Q: What does DFT (r2SCAN) give for a Ga atom (bonded to 4 O; 3.67 Å from the defect) at an O vacancy (charge +2; the missing O was bonded to 1 In and 2 Ga; nearest metals Ga at 2.1 Å, In at 2.3 Å, Ga at 3.1 Å, Ga at 3.5 Å and In at 3.6 Å) in amorphous In-Ga oxide (In:Ga = 1:5) (remark: not checked against measurements; a learned potential made the glass; without the cell's charged background, about 0.2 eV higher per unit of positive charge; with the core hole its sign may differ)?
A: The initial-state Ga 1s core-level binding energy shift relative to the Ga average in the defect-free film is 0.26 eV and the ΔEB(Ga 1s, initial state) with respect to the same site in the defect-free cell is 0.25 eV.

Q: What does PBEsol on HSE06 geometries give for a substitutional W impurity at the In site (WIn) in InGaZnO4 [P2/m] (Ga and Zn ordered in rows, charge +2, spin 1/2, on the In site with 6 O at a mean 2.19 Å, about Ci symmetry, nucleus: In with 6 O at 2.13 to 2.29 Å, 3.35 Å from the atom with the most spin, mean of 2 alike) (remark: sensitive to the k-mesh; the isotropic part lacks core polarization)?
A: The indium-115 isotropic HFC constant is 690 MHz and the axial hyperfine parameter b for indium-115 (with A∥ = a + 2b) is 5.59 MHz.

Q: What does r²SCAN+rVV10 on rev-vdW-DF2 geometries give for an ordered monolayer of the thiol C6H5F9S (R-SH → RS* + H*, R = 1H,1H,2H,2H-perfluorohexyl, H* on a surface anion) on anatase-type TiO2 with a clean exposed (101) plane (2.58 molecules/nm², 1 per cell) (remark: this kind of calculation missed its lab check; such changes were mostly too negative; protons moved, so the layer isn't quite the equation's product)?
A: The surface-dipole contribution to the work function change on coating (vacuum-level step, no band bending) is -0.60 eV.

Task: estimate the DFT (PBEsol) result for Zn-Hf co-doped h-BN-like Al0.75Sc0.25N (8.33% Zn, 8.33% Hf of cation sites), constrained to be planar (no applied stress, one SQS realization with cell contents Al28Sc12Hf4Zn4N48) (remark: not checked against measurements).
Answer: energy relative to the wurtzite-type (B4) structure 44.9 meV per formula unit

Task: estimate the rev-vdW-DF2 result for Al(CH3)F2 adsorbed on Al-terminated D023-ZrAl3(110).
Answer: nearest-neighbour distance from adsorbate Al to surface Al 2.85 angstrom, shortest Al-Zr distance (adsorbate Al, surface Zr) 2.98 angstrom, shortest F-Al distance (adsorbate F, surface Al) 1.87 angstrom, aluminum–carbon bond length in the adsorbate 1.96 angstrom, carbon–hydrogen bond length in the adsorbate 1.10 angstrom and aluminum–fluorine bond length in the adsorbate 1.86 angstrom

Q: What does rev-vdW-DF2 on r²SCAN+rVV10 geometries give for the reaction Al-N + H2 → Al-H + H-N of one molecule with one Al-N bond in Al3O3N in non-crystalline form (at a single Al–N bond (length 1.93 Å) picked for a low-lying product, the Al attacked having 2 O and 2 N bonded and the N leaving having 4 Al, angled 100°, 107° and 107° to the bond) (remark: the same calculation in r2SCAN+rVV10 missed its lab check on reaction energies; a learned potential made the glass; other bonds change too; the search is unsure in glasses with a metal)?
A: The energy change on reaction, starting from the free gas and the gas-free glass (negative when favoured) is 0.26 eV.

Task: estimate the rev-vdW-DF2 result for the band of the antisymmetric N-C stretch of CH3 bonded to N (the higher in wavenumber of 2 such; one mode per cell) at the reacting site after the step SiMe2(NMe2)2 → SiMe2(NMe2)* + NMe2* on adsorbate-free (0001) surface of the α polymorph of Al2O3 (1.4 nm² supercell) (remark: such values missed their lab check in r2SCAN+rVV10; other bonds also changed, which the equation doesn't show; the product may have lower forms).
Answer: harmonic frequency 1165 cm⁻¹

Q: What does rev-vdW-DF2 give for Mo((CH3)3CN)2Cl2 adsorbed on Mo(110) precovered with 11.4 Si per nm² (1.75 nm² cell) (remark: the surface itself rearranges; an adsorbed state may be short-lived)?
A: The total net Bader charge summed over the adsorbate atoms is -2.14 e, the work function change upon adsorption, ΔΦ is -0.58 eV and the top harmonic vibrational frequency of the adsorbed species is 3049 cm⁻¹.

Task: estimate the DFT (r2SCAN) result for CdTe (F-43m) with Cu replacing 6.25% of the Cd atoms (9.0×10²⁰ cm⁻³) (periodically repeated neutral impurity, at the pure host's r2SCAN+rVV10 lattice constants, SOC not included) (remark: not checked against measurements).
Answer: spectral weight of the unfolded band at the Fermi surface 66 %, Cu-derived fraction of the band at the Fermi level EF 21 % and replaced-atom character of the undoped band at the Fermi surface 1.0 %

Task: estimate the r²SCAN+rVV10 result for a surface Zr atom (bonded to 6 O, and to Cl of the adsorbate; 1.1 Å below the adsorbate-free surface's top heavy atom; one of 2 alike) beside intact adsorbed AlCl3 on clean (-111) face of ZrO2 in the monoclinic phase (adsorbed at an areal density of 0.75/nm²) (remark: at best metastable, as a reacted form is lower).
Answer: shortest Zr–O bond length 2.08 angstrom, longest Zr–O bond length 2.27 angstrom and Zr–Cl bond length to the adsorbate 2.81 angstrom

Q: What does DD-PBE0 on HSE06 geometries give for the complex formed by a vacancy on the N sublattice and a substitutional Mg impurity at the Al site (VN–MgAl) in wurtzite AlN [P63mc] (charge +1, spin 1/2, about Cs symmetry, nucleus: N with 4 Al at 1.84 to 1.92 Å, 1.84 Å from the atom with the most spin, mean of 2 alike)?
A: The ¹⁴N Fermi contact hyperfine constant is 4.58 MHz, the nitrogen-14 anisotropic hyperfine parameter (A∥ − a)/2 is 1.28 MHz, the ¹⁴N quadrupole coupling constant e²qQ/h is 0.34 MHz and the spin density integrated over the atom's Voronoi cell is 0.025 electrons.

Q: What does r²SCAN ΔSCF give for a hydroxyl's O at interstitial H (charge +1) in a-GaZnO (Ga:Zn = 1:5) (remark: a learned potential made the glass; some sites include a lasting rearrangement of the glass)?
A: The O 1s binding energy shift scatter (1σ, 28 sites) is 0.42 eV.

Task: estimate the RPBE on rescaled r²SCAN geometries result for a free-standing 3.05 nm thick (10-10) film of TaN [P-6m2] (24 atomic layers, unlike faces with the top one Ta-terminated, 300 K, current along [1-210]) (remark: not checked against measurements).
Answer: width-normalised Sharvin conductance GSh/W 10.5 G₀/nm, specific ballistic conductance Gb/A 0.264 ×10¹⁵ S/m², ballistic conductance per unit area relative to bulk 6.38 and (σ/τ)/(σ/τ)_bulk at equal constant τ 6.59

Task: estimate the HSE06 (relaxed in HSE06) + transition-state theory with r²SCAN prefactors result for interstitial H in amorphous In-Ga-Zn oxide (In:Ga:Zn = 4:2:3) (168-atom sample no. 5) (remark: a learned potential made the glass; the activation energy is too high, to judge by measurements).
Answer: log10 of the diffusion prefactor in cm²/s (charge +1, 100 to 400 °C) -0.5

Q: What does hybrid DFT (HSE06) give for an Al vacancy near the interface of SiO2 on the polar faces of Al0.25Ga0.75N (3.1 Å into the Al0.25Ga0.75N from interface 1, the metal face, (0001), of Al0.25Ga0.75N against SiO2, at a site bonded to 4 N, Fermi level at the VBM of Al0.25Ga0.75N, against fcc Al) (remark: one site in one model; the defect moves or rebonds away from this site; not converged with the cell's size; an unsure charge correction; a hybrid's energy for a metal is a doubtful reference; not checked against measurements)?
A: The ΔHf (q = +4) is 6.13 eV.

Task: estimate the PW6B95-D3(BJ)//ωB97X-D3(BJ) result for the gas-phase oxidative addition Ir(C2H4)Cp + CH4 → IrH(C2H4)(CH3)Cp (remark: the same calculation in ωB97M-V missed its lab check on activation energies).
Answer: 298 K enthalpy of the transition structure for elementary step 2 of 2 on the singlet PES relative to infinitely separated reactants -20.1 kJ/mol

Q: What does DFT (r2SCAN) give for an O atom (bonded to 1 Ga and 2 Zn; 2.28 Å from the defect) at interstitial H (charge -1; as a hydroxyl; nearest metals Ga at 2.4 Å, Ga at 2.5 Å, Ga at 2.5 Å, Ga at 2.7 Å and Ga at 2.9 Å) in a-GaZnO (Ga:Zn = 5:1) (remark: not checked against measurements; a learned potential made the glass; metals trap two of the electrons; includes a lasting rearrangement of the glass; without the cell's charged background, about 0.2 eV higher per unit of positive charge; with the core hole its sign may differ)?
A: The initial-state O 1s core-level binding energy shift relative to the O average in the defect-free film is -0.58 eV and the ΔEB(O 1s, initial state) with respect to the same site in the defect-free cell is -0.16 eV.

Task: estimate the r²SCAN+rVV10 result for atomic H adsorbed on bare diamond(100), with symmetric dimers (2×1) (areal density of adsorbates: 0.99 nm⁻²).
Answer: surface distortion energy 0.38 eV and interaction energy between the deformed adsorbate and the deformed surface -4.54 eV

Q: What does r²SCAN on HSE06 geometries give for a substitutional Bi impurity at the Si site (BiSi) in β-Si3N4 [P63/m] (charge -2, spin 1/2, about Cs symmetry, nucleus: N with 3 Si at 1.74 to 1.75 Å, 3.3 Å from the atom with the most spin, mean of 2 alike)?
A: The ¹⁴N quadrupole coupling constant e²qQ/h is -2.36 MHz and the spin density integrated over the atom's Voronoi cell is 0.025 electrons.

Task: estimate the r²SCAN+rVV10 result for the band of the antisymmetric deformation of CH3 bonded to Ir (2 modes per cell) at the reacting site before the step Me* → CH2* + H* (earlier: Me is adsorbed alone) on uncovered (111) face of iridium (1.0 nm² supercell) (remark: not checked against measurements).
Answer: IIR per cell (E ⊥ surface) 0.0 km/mol

Task: estimate the r²SCAN ΔSCF on r²SCAN+rVV10 geometries result for a surface Zn atom (bonded to 4 O; 1.3 Å below the adsorbate-free surface's top heavy atom) beside the adsorbed product of the step OH* + N2H4 → NHNH2* + H2O on hydroxyl-covered wurtzite-type ZnO(0001) bearing 5.6 bridge-bonded OH groups per square nanometer (adsorbed at an areal density of 0.92/nm²) (remark: the slab has an unscreened polarization field; the product may have lower forms).
Answer: relaxation contribution to the Zn 2p3/2 chemical shift with respect to the substrate peak 0.20 eV

Task: estimate the r²SCAN+rVV10 on rescaled r²SCAN geometries result for Br at an interstitial site (Br_{i}) in Ti5Si3 [P63/mcm] (in equilibrium with Br2 at 1 bar, compound phases excluded) (remark: not checked against measurements; beyond the dilute limit, so only a formal value).
Answer: log10 of the bromine solubility (atoms per host atom) at 100 °C -0.1

Q: What does DFT (r2SCAN) give for Sn replacing Ga, plus added H, near the interface of an amorphous HfO2 layer on amorphous InGaZnO4 (in the amorphous InGaZnO4, 2.4 Å away from interface 2) (remark: one site in one model; shallow levels aren't counted)?
A: The q for E_VBM ≤ EF ≤ E_CBM in a-InGaZnO4 is 2 e.

Task: estimate the DFT (PBEsol) result for a Ta adatom on Rh(110) (remark: the adatom is metastable, as it's lower once it enters or rearranges the surface).
Answer: d_min(adatom–Rh) at the lowest-energy adsorption site 2.44 angstrom, elevation above the unadsorbed surface's outermost atom at the energetically lowest site 1.17 angstrom, q_Bader at the most stable adsorption site 1.09 e and unsigned Hirshfeld spin moment of the adatom in its ground-state adsorption site 0.00 Bohr magnetons

Q: What does transition-state theory on PBEsol with r²SCAN+rVV10's prefactor give for Ta/Al(111) (single adatom, 1.5% biaxial tensile strain) (remark: not checked against measurements; the adatom is metastable, as it's lower once it enters or rearranges the surface; the prefactor is assumed, and may be tenfold off; only a scale, as the barrier is under 3 kT)?
A: The single-path rate of place exchange between adatom and surface atom at 250 °C is 1.7e+11 s⁻¹ and the single-path rate of place exchange between adatom and surface atom at 400 °C is 3e+11 s⁻¹.

Task: estimate the r²SCAN + T-matrix and Boltzmann transport result for Si at an interstitial site (Si_{i}) in zincblende GaAs (charge-neutral) (remark: this method missed its lab check; its structure depends on the supercell's size).
Answer: lattice contribution to the thermal conductivity at 300 K with 1 × 10¹⁷ defects per cm³ 42.3 W/(m·K), lattice thermal conductivity κL (300 K, 1e18 defects/cm³) 40.5 W/(m·K), 300 K lattice thermal conductivity at a defect density of 1E19 cm-3 31.6 W/(m·K), lattice contribution to the thermal conductivity at 300 K with 1 × 10²⁰ defects per cm³ 15.1 W/(m·K) and phonon heat conductivity for 1 × 10²¹ defects per cubic centimeter at 300 K 4.88 W/(m·K)

Task: estimate the binary-encounter-Bethe (BEB) theory on G0W0 levels//ωB97X-D3(BJ) result for gaseous As(NMe2)2 (name: bis(dimethylamido)arsenic) (remark: not checked against measurements).
Answer: total electron ionization cross section at 50 eV 21.0 Å², total electron ionization cross section at 70 eV 21.9 Å², total electron ionization cross section at 100 eV 21.0 Å², total electron ionization cross section at 200 eV 16.3 Å², total electron ionization cross section at 500 eV 9.43 Å² and total electron ionization cross section at 1000 eV 5.68 Å²

Q: What does r²SCAN+rVV10 with spin–orbit coupling give for an adsorbed Au atom on an isolated WS2 monolayer (2H polytype) with both in-plane lattice constants expanded by 2% (remark: such values missed their lab check)?
A: The transition level ε(+1/0) measured from the VBM is 0.14 eV, the transition level ε(+1/0) measured down from the CBM is 1.29 eV, the CTL (+1/0) w.r.t. vacuum is -5.66 eV, the transition level ε(0/-1) measured from the VBM is 1.74 eV, the transition level ε(0/-1) measured down from the CBM is -0.31 eV and the CTL (0/-1) w.r.t. vacuum is -4.05 eV.

Q: What does r²SCAN molecular dynamics give for the Ga PKA in InGaAs2 ([-0.41 -1 -0.02] kick in CuAu-ordered zinc blende, 144-atom cell, T = 0 K, struck atom bonded to 4 As, 41° from the nearest bond, line passing 1.3 Å from the As atom 4.7 Å ahead)?
A: The peak kinetic energy of the most energetic secondary recoil for a primary recoil of 20.6 eV is 7.2 eV, the peak kinetic energy of the most energetic secondary recoil for a primary recoil of 22.6 eV is 8.5 eV and the peak kinetic energy of the most energetic secondary recoil for a primary recoil of 24.8 eV is 10.0 eV.

Task: estimate the optB86b-vdW result for a bilayer of GaSe-type GaInSe2 (Se-In-Ga-Se from the bottom) on SnSe2 in AbC BccB stacking (sites lettered from the bottom, anions in capitals, strained to a common lattice) (remark: not checked against measurements; sensitive to the choice of valence shells).
Answer: energy relative to AbC AbbA stacking 7.52 meV per unit cell and interlayer gap Δz between the interfacial atomic planes 3.071 angstrom

Q: What does LAK on r²SCAN geometries give for an O atom (bonded to 1 In and 2 Ga; 2.99 Å from the defect) at an O vacancy holding one H (charge -1; as H on metal; the missing O was bonded to 1 In and 2 Ga; nearest metals Ga at 1.8 Å, In at 2.4 Å, Ga at 2.8 Å, In at 3.4 Å and Ga at 3.5 Å) in a-InGaZnO (In:Ga:Zn = 3:2:1) (remark: such values missed their lab check; a learned potential made the glass; it may ionize in a larger cell; metals trap two of the electrons, and in HSE06 such forms are almost never as stable as charge +1)?
A: The ¹⁷O quadrupole coupling constant (C_Q) is -4.36 MHz.

Task: estimate the RPBE//rev-vdW-DF2 result for CH3CCH2* on Al/Cu-terminated η2-CuAl(001), Miller indices in the b < c < a setting (remark: the same calculation in rev-vdW-DF2 missed its lab check).
Answer: ΔEf [CH4(g)/H2(g) reference] 3.37 eV